crystal & space group & case & theory & remark & result \\
\hline
Y2ScIrO6 & P2_1/c, No. 14 & - & r²SCAN & - & calculated energy gap 2.32 eV \\
LiTa(BO3)2 & R-3, No. 148 & - & HSE & - & mean atomic volume 10.0 Å³ per atom \\
NaZr6Co4As7 & P3m1 & - & r²SCAN & - & mean atomic volume 18.7 Å³ per atom \\
LiPd2ScTe2 & R-3m, No. 166 & - & r2SCAN+rVV10 & - & mean atomic volume 20.9 Å³ per atom \\
Bi2Ge2O7 & Fd-3m, No. 227 & (210) facet & r²SCAN & may be polar & surface energy γ 0.80 J/m2 \\
CaSc4In2S8 & C2/m & - & r2SCAN+rVV10 & - & calculated minimum direct band gap 1.70 eV \\
NaCa3CoO6 & C2/c, No. 15 & - & r²SCAN & - & mean atomic volume 12.1 Å³ per atom \\
LiRh4In5 & C2/m & (31-2) surface & r2SCAN+rVV10 & - & surface energy γ 1.36 J/m2 \\
tribarium tungstate & Fm-3m, No. 225 & - & r2SCANh & - & calculated minimum direct band gap 3.99 eV; bandgap calculated with spin–orbit coupling (SOC) 3.93 eV; D_calc 6.67 g/cm3; energy above the lowest-energy combination of other phases 107 meV/atom \\
GdAl & Pbcm, No. 57 & (130) facet & r²SCAN & - & electron work function 3.40 eV \\
Ga15Al16Si2As31 & R3m & - & HSEsol & - & net spin moment 0.00 μB/atom \\
CrNb4V2SiO20 & P2 & - & r²SCAN & - & mean atomic volume 12.9 Å³ per atom \\